{"formula": "BaTiWO6", "sg": "Pmc21", "xc": "r2SCAN meta-GGA", "minimum direct band gap in r2SCAN (starting point of the model) [eV]": 2.56}